{"formula": "SiCl₃* on SiCl-precovered Ni-terminated δ-Ni₂Si(100) (cell axes ordered b < a < c, 5.7 SiCl per nm²)", "case": "1.05 nm² cell", "xc": "r²SCAN+rVV10//rev-vdW-DF2", "remark": "the same calculation in rev-vdW-DF2 missed its lab check on clean surfaces; the layer rearranges into a higher form than its reference, and a lower one may exist", "formation energy (against HCl(g), SiH4(g) and H2(g)) [eV]": -2.97, "change in adsorption energy from the clean surface (positive if weaker) [eV]": 1.26}
{"formula": "H-covered GaN(0001)-2×2 with N adatoms", "case": "reaction Zn(C2H5)2(g) + H* → ZnC2H5* + C2H6(g) (exchange with a surface group; the molecule's C atom bonds to the surface group's H atom, and the rest of the molecule stays on the surface) at a surface N adatom, 1.05 nm² cell", "xc": "RPBE//r²SCAN+rVV10", "remark": "not checked against measurements", "adsorption energy before reaction (negative if bound) [eV]": 0.54, "reaction energy (from the separated reactants to the separated products) [eV]": -0.69, "reaction energy (from the separated reactants to the adsorbed products, before desorption) [eV]": -0.44, "desorption energy of the gaseous product [eV]": -0.25}
{"formula": "porous organosilicate glass (SiCOH) with a CH3:Si ratio of 2:3 (Si₂₇C₁₈O₄₅H₅₄ model)", "case": "reaction Si-CH3 + HBr → Si-Br + CH4 of one molecule with one Si-CH3 bond, lowest found in a search over such bonds", "xc": "r²SCAN+rVV10", "remark": "this method missed its lab check on reaction energies; the glass is a bond-switching model", "reaction energy (from the free gas and the empty glass, with the by-product removed to the gas, negative if favourable) [eV]": -1.05}
{"formula": "amorphous phase of In-Ga-Zn-O with 1:4:1 cation stoichiometry", "case": "Ga atom (bonded to 4 O; 3.92 Å from the defect) at an O vacancy holding one H (charge +1; as H on metal; the missing O was bonded to 2 Ga and 1 Zn; nearest metals Zn at 1.6 Å, Ga at 1.7 Å, Ga at 3.1 Å, Ga at 3.1 Å and Ga at 3.3 Å)", "xc": "r2SCAN meta-GGA", "remark": "not checked against measurements; a learned potential made the glass; without the cell's charged background, about 0.2 eV higher per unit of positive charge; with the core hole its sign may differ", "initial-state Ga 1s binding-energy shift (relative to its element's mean in the defect-free film) [eV]": -0.08, "initial-state Ga 1s binding-energy shift (relative to the same atom without the defect) [eV]": -0.43}
{"formula": "unsupported (101) nanosheet comprising 6 cationic layers of t-Hf₀.₅Zr₀.₅O₂ (P42/nmc)", "case": "indexed on a 3.6 × 3.6 × 5.2 Å cell, Hf and Zr in alternate planes, with 2 H2O taken up on each face, doped with 1 Si for Hf per 45 Å² cell, dopants in the second cation layer at the face with the higher vacuum level before doping", "xc": "PBEsol on r²SCAN+rVV10 geometries", "remark": "not checked against measurements; sensitive to the arrangement of H", "change on doping in the vacuum-level step (face with the higher vacuum level before doping minus face with the lower vacuum level before doping) [eV]": 0.00}
{"formula": "shorted ferroelectric capacitor with P4mm PbZr₀.₅Ti₀.₅O₃(001) meeting the terminal Ir plane of IrAl(001) at both interfaces", "case": "17 cation planes thick, ending in PbO, ordered alloy, CsCl-type IrAl strained to fit the film, abrupt single-domain model", "xc": "r²SCAN+rVV10", "remark": "not checked against measurements; the electrode is strained by up to 5.7%", "out-of-plane polarization in the film's middle as a share of the bulk's [%]": 102}
{"formula": "amorphous In-Ga mixed oxide with a molar In-to-Ga ratio of 2:1", "case": "In atom (neighbours O at 2.08, 2.18, 2.19, 2.21 and 2.27 Å; H at 1.91 Å; nearest metal Ga at 3.11 Å; 1.91 Å from the defect) at an O vacancy holding two H (charge 0; as two H on metals; the missing O was bonded to 4 In; nearest metals In at 2.2 Å, In at 2.2 Å, In at 2.3 Å, In at 2.4 Å and Ga at 3.7 Å)", "xc": "r2SCAN meta-GGA", "remark": "not checked against measurements; a learned potential made the glass; with the core hole its sign may differ", "initial-state In 1s binding-energy shift (relative to its element's mean in the defect-free film) [eV]": 0.00, "initial-state In 1s binding-energy shift (relative to the same atom without the defect) [eV]": 0.28}
{"formula": "amorphous In-Zn oxide (In:Zn = 1:5)", "case": "Zn atom (bonded to 4 O; 3.42 Å from the defect) at an O vacancy (charge +2; the missing O was bonded to 4 Zn; nearest metals Zn at 1.9 Å, Zn at 2.0 Å, Zn at 2.1 Å, Zn at 2.9 Å and Zn at 3.3 Å)", "xc": "r2SCAN meta-GGA", "remark": "not checked against measurements; a learned potential made the glass; without the cell's charged background, about 0.2 eV higher per unit of positive charge; with the core hole its sign may differ", "initial-state Zn 1s binding-energy shift (relative to its element's mean in the defect-free film) [eV]": 0.04, "initial-state Zn 1s binding-energy shift (relative to the same atom without the defect) [eV]": 0.01}
{"formula": "Si-site P near the boundary between SiO₂ and polar-face 4H-SiC", "case": "2.3 Å into the amorphous SiO2 from interface 2, the C face, (000-1), of 4H-SiC against SiO2, at a site bonded to 1 C + 3 O", "xc": "HISS", "remark": "one site in one model; its depth differs with its charge; the same calculation in HSE06 missed its lab check", "effective correlation energy U (charge 0) [eV]": -1.84}
{"formula": "a-InGaZnO₄ terminated by OH at an areal density of 6.9 nm⁻²", "case": "band of the Zr-O stretch of O bonded to two Zn and Zr (one mode per cell) at the reacting site before the step O-ZrCl3* + H2O → O-ZrCl2(OH)* + HCl (earlier: ZrCl4 binds at O-H and loses Cl as HCl), 1.2 nm² cell", "xc": "DFT (PBEsol)", "remark": "not checked against measurements; one small patch, and a learned potential made the glass; other bonds also changed, which the equation doesn't show; rough, from few k-points", "infrared intensity (per cell, summed over both in-plane directions) [km/mol]": 37}
{"formula": "Ti diffusion along the Σ19 (331)[1-10] symmetric tilt grain boundary in fcc Al", "xc": "DFT (PBEsol)", "remark": "the same calculation in r2SCAN missed its lab check", "energy of the substitutional Ti above the most stable state of Ti there [eV]": 0.00, "energy of the pair of substitutional Ti and a vacancy on Al sites above the most stable state of Ti there [eV]": 0.48, "energy of the Ti interstitial or interstitialcy above the most stable state of Ti there [eV]": 0.35}
{"formula": "amorphous phase of In-Ga-Zn-O with 3:2:1 cation stoichiometry", "case": "In atom (bonded to 5 O; 2.78 Å from the defect) at interstitial H (charge -1; as H on metal; nearest metals Ga at 1.6 Å, In at 2.3 Å, Zn at 2.7 Å, In at 2.8 Å and In at 3.3 Å)", "xc": "r2SCAN meta-GGA", "remark": "such values missed their lab check, which had only other elements; a learned potential made the glass; usually not the lowest form at this charge", "quadrupole coupling C_Q of ¹¹⁵In [MHz]": 186, "field-gradient asymmetry η": 0.32}
{"formula": "bare ZrO₂(1̄11) in the monoclinic phase", "case": "reaction AlMe2(OiPr) → AlMe(OiPr)* + Me* (dissociative adsorption), 1.33 nm² cell", "xc": "transition-state theory on rev-vdW-DF2//r²SCAN+rVV10", "remark": "r2SCAN+rVV10 missed its lab check on barriers", "log10 of the rate constant of crossing the barrier in s⁻¹ (from the adsorbed state, 100 °C)": 4.2, "log10 of the rate constant of crossing the barrier in s⁻¹ (from the adsorbed state, 200 °C)": 5.9, "log10 of the rate constant of crossing the barrier in s⁻¹ (from the adsorbed state, 300 °C)": 7.1, "log10 of the rate constant of crossing the barrier in s⁻¹ (from the adsorbed state, 400 °C)": 7.9}
{"formula": "the reaction Ta(CH3O)5(NH2)* + H* → Ta(CH3O)4(NH2)* + CH3OH* on N-terminated ε-TaN(10-11)", "xc": "harmonic transition-state theory on r²SCAN+rVV10//rev-vdW-DF2", "remark": "the same calculation in rev-vdW-DF2 missed its lab check on barriers", "log10 of the forward rate constant in s⁻¹ (200 °C, per site at unit coverages)": -7.3, "log10 of the forward rate constant in s⁻¹ (300 °C, per site at unit coverages)": -3.4, "log10 of the forward rate constant in s⁻¹ (400 °C, per site at unit coverages)": -0.6}
{"formula": "a-Zn₂SiO₄", "case": "reaction Si-O + HCl → Si-Cl + H-O of one molecule with one Si-O bond, at one 1.63 Å bond picked for a low transition state, with the attacked Si bonded to 4 O, and the leaving O to 1 Si and 2 Zn at angles of 98° and 110° to the bond", "xc": "PBE0-D3(BJ) on r²SCAN+rVV10 geometries", "remark": "a learned potential made the glass", "theoretical gap of the cell at Γ (before the molecule comes) [eV]": 4.84}
{"formula": "GaAs (gallium arsenide)", "case": "H interstitial adjacent to a N dopant on an As site, net spin 1 μB at charge 0 and 0 μB at charge -1, in a metastable form at charge -1", "xc": "r2SCAN meta-GGA", "remark": "one charge would lose its carrier to a band; such values missed their lab check", "relaxation energy (charge 0, from the geometry of charge -1) [eV]": 0.28, "Huang Rhys factor (charge 0, from the geometry of charge -1)": 18, "effective phonon energy (charge 0, along the 0/-1 configuration coordinate) [meV]": 15, "relaxation energy (charge -1, from the geometry of charge 0) [eV]": 0.20, "Huang Rhys factor (charge -1, from the geometry of charge 0)": 13, "effective phonon energy (charge -1, along the 0/-1 configuration coordinate) [meV]": 15}
{"formula": "elementary step CH₃CH₂OH* → CH₂CH₂OH* + H* on the Rh(111) surface precovered by 2.5 Me-amd nm⁻²", "case": "1.57 nm² cell, Me-amd: N,N'-dimethylacetamidinate", "xc": "rev-vdW-DF2", "remark": "this method missed its lab check on clean surfaces' barriers; any barrier to entering the layer is left out", "energy of the transition state relative to the gas-phase reactant [eV]": 0.05}
{"formula": "corundum (alumina)", "case": "Te dopant on an O site, net spin 1 μB at charge +5 and 0 μB at charge +4, in a metastable form at charge +4", "xc": "HSE06 hybrid DFT", "remark": "it has rearranged away from the named sites; an unsure charge correction; such barriers missed their lab check, and real ones can be far lower", "classical capture barrier from the configuration-coordinate curves (hole capture at charge +4) [eV]": 0.08, "Marcus capture barrier (hole capture at charge +4) [eV]": 0.07}
{"formula": "amorphous Ga-Zn mixed oxide with a molar Ga-to-Zn ratio of 1:2", "case": "Zn atom (bonded to 4 O; 2.43 Å from the defect) at interstitial H (charge -1; as a hydroxyl; nearest metals Zn at 2.2 Å, Zn at 2.4 Å, Zn at 2.4 Å, Zn at 2.5 Å and Zn at 2.6 Å)", "xc": "r2SCAN meta-GGA", "remark": "such values missed their lab check; a learned potential made the glass; metals trap two of the electrons, and in HSE06 such forms are almost never as stable as charge +1; includes a lasting rearrangement of the glass; the sign means little, as η is near 1", "quadrupole coupling C_Q of ⁶⁷Zn [MHz]": 24.4, "field-gradient asymmetry η": 0.96}
{"formula": "formation of trigonal-bipyramidal [MgBr(H₂O)₄]⁺(aq) from octahedral [MgBr(H₂O)₅]⁺(aq) (both singlets)", "case": "balanced by liquid water", "xc": "LC-ωPBE-D3(BJ)/SMD//B3LYP-D4 with no outer waters", "remark": "not checked against measurements", "standard Gibbs energy change at 25 °C [kJ/mol]": 11.1}
{"formula": "Sc/Sb co-substituted anatase TiO₂ with 1 Sc and 1 Sb on the Ti sublattice per 16 f.u.", "case": "lowest arrangement found, stress-free", "xc": "HSE06 on r²SCAN+rVV10 geometries", "remark": "the same calculation in r2SCAN+rVV10 missed its lab check; these methods wrongly put other TiO2 phases below rutile", "energy relative to the rutile phase [meV per formula unit]": -69.6}
{"formula": "capacitor stack at 0 V (film: wurtzite AlN (0001), both electrodes: Ru (0001))", "case": "8 cation planes thick, hcp Ru strained to fit the film, abrupt single-domain model, with 1/3 H added for each outermost cation at its top interface, polarized away from the top interface", "xc": "RPBE on r²SCAN+rVV10 geometries", "remark": "not checked against measurements; includes any change in the interface's reconstruction", "energy change from the stoichiometric interface (relative to H2 at 0 K, uncorrected) [eV per H added]": 0.61}
{"formula": "alpha-quartz germanium dioxide", "case": "Hf dopant on a Ge site adjacent to a Hf dopant on a Ge site, charge +1, spin 1/2, about C1 symmetry, nucleus: Ge with 4 O at 1.72 to 1.75 Å, 3.68 Å from the atom with the most spin", "xc": "DD-PBE0 on HSE06 geometries", "remark": "a lower, rearranged state exists; the sign means little, as η is near 1", "quadrupole coupling eQVzz/h of ⁷³Ge [MHz]": 18.4}
{"formula": "bare Cu(111)", "case": "C atom (in C5H4; bonded to 2 C, and to 2 Cu of the surface) of the adsorbed product of the step C5H5* → C5H4* + H* (earlier: Cp is adsorbed alone), coverage 1.14 per nm²", "xc": "RPBE ΔSCF on r²SCAN+rVV10 geometries", "remark": "its lab check passed, but had no case like this; the product may have lower forms", "core-level C 1s binding energy (from the Fermi level, calibrated to one measured line) [eV]": 283.17}